First-principles data

AlN, B_Al-Hf_Al pair, charge 0, spin 1/2, about C1 symmetry, nucleus: Al with 4 N at 1.87 to 1.89 Å, 3.06 Å from the atom with the most spin
functional: DFT-HSE06
remark: the isotropic part lacks core polarization
isotropic ²⁷Al hyperfine coupling a: 35.4 MHz
axial ²⁷Al hyperfine coupling b (A∥ = a + 2b): -0.33 MHz

theta-Al₂O₃, Hf_Al-v_Al pair, charge +1, spin 3/2, on the Al site with 4 O at a mean 1.77 Å and the Al site with 4 O at a mean 1.77 Å, about Cs symmetry, nucleus: Al with 4 O at 1.74 to 1.80 Å, 1.8 Å from the atom with the most spin, mean of 2 alike
functional: r²SCAN on HSE06 geometries
remark: the ground state is unsure; the isotropic part lacks core polarization
isotropic ²⁷Al hyperfine coupling a: -9.09 MHz
axial ²⁷Al hyperfine coupling b (A∥ = a + 2b): 0.36 MHz